Simulation summary

At the SCAN level, AgAl (space group Pmmn, No. 59) shows a density of states N(E) averaged over approximately E_F ± 0.4 eV of 0.239 states/eV per atom.

At the HISS+SOC level, TaNb2W3 (space group P4/mmm) shows a density of states N(E) averaged over approximately E_F ± 0.4 eV of 0.625 states/eV per atom.

According to DFT-LDA, B2 RuAl (space group Pm-3m) has a density of states N(E) averaged over approximately E_F ± 0.4 eV of 0.769 states/eV per atom.

According to optPBE-vdW, HfFe5S6 (space group P-31m) (remark: not the ground state) has a density of states N(E) averaged over approximately E_F ± 0.4 eV of 0.893 states/eV per atom, a DOS spin polarization near E_F of -30.29 % and a maximum local spin moment of 2.722 Bohr magnetons.

At the rVV10 level, Hf4ZrS9Te (space group P3m1, No. 156) (+3% uniaxial deformation along [11-20], cell otherwise fixed) shows a density of states N(E) averaged over approximately E_F ± 0.4 eV of 0.226 states/eV per atom, a strain energy per atom of 7.562 meV/atom and a uniaxial normal stress (compression negative) of 3.425 GPa.

According to optB88-vdW, VCrB (space group Ima2, No. 46) has a density of states N(E) averaged over approximately E_F ± 0.4 eV of 0.694 states/eV per atom.

According to HISS, NbWRu6Si4 (space group I4/mmm, No. 139) has a density of states N(E) averaged over approximately E_F ± 0.4 eV of 0.322 states/eV per atom.

At the HSE06 hybrid DFT level, TaVSn (space group Imma) shows a density of states N(E) averaged over approximately E_F ± 0.4 eV of 0.426 states/eV per atom.

At the HSE06 hybrid DFT level, BaMgAl3 (space group F222, No. 22) shows a density of states N(E) averaged over approximately E_F ± 0.4 eV of 0.299 states/eV per atom.

At the DFT-LDA level, BeCu2GeTe4 (space group I-42m, No. 121) shows a density of states N(E) averaged over approximately E_F ± 0.4 eV of 0.276 states/eV per atom.

At the PBEsol+SOC level, Sc3CoNi2 (space group P4/mmm, No. 123) shows a density of states N(E) averaged over approximately E_F ± 0.4 eV of 0.667 states/eV per atom, a maximum local spin moment of 0.375 Bohr magnetons and a highest atom-resolved orbital moment m_L in absolute value of 0.023 Bohr magnetons.

At the DFT (PBEsol) level, Mg2CdSc6Hg3 (space group Cmmm, No. 65) shows a density of states N(E) averaged over approximately E_F ± 0.4 eV of 1.002 states/eV per atom.

According to DFT-LDA, BaPt4O8 (space group R-3m, No. 166) (remark: doubtful: a missing or small moment may come from starting with too little spin, or none) has a density of states N(E) averaged over approximately E_F ± 0.4 eV of 0.695 states/eV per atom.

At the HSE06 hybrid DFT level, Ca8CdPd3 (space group P422, No. 89) shows a density of states N(E) averaged over approximately E_F ± 0.4 eV of 0.561 states/eV per atom.

According to DFT-LDA, Ti10CdIn (space group C2/m, No. 12) (-3% uniaxial deformation along [100], cell otherwise fixed) has a density of states N(E) averaged over approximately E_F ± 0.4 eV of 1.357 states/eV per atom, a strain energy per atom of 6.773 meV/atom and a uniaxial normal stress (compression negative) of -4.472 GPa.

At the HSE06 hybrid DFT level, LaNiGe3 (space group Fmm2, No. 42) shows a density of states N(E) averaged over approximately E_F ± 0.4 eV of 0.208 states/eV per atom.